* TaTiNbAu (No. 99): PET-OMat-S (machine-learned potential) (remark: without LO-TO splitting) highest phonon wavenumber at q = 0 (without LO–TO splitting) 239 cm-1
* CaRhF6 (R-3): r2SCAN ΔE_f -2.67 eV/atom
* Mg₃Zn₃Te₅Se (No. 8): r²SCAN+rVV10 frequency of the lowest Γ-point optical mode (negative values denote imaginary frequencies) 47.45 cm-1
* FeAg₂Cu (No. 123): PET-OMat-S (machine-learned potential) elastic tensor component C44 54.22 GPa, Poisson's ratio from the Hill-averaged bulk and shear moduli 0.350, longitudinal sound velocity v_l (polycrystalline) 4.154 km s⁻¹, S-wave velocity of the polycrystalline material 1.993 km s⁻¹, elastic Debye temperature θ_D 271.0 K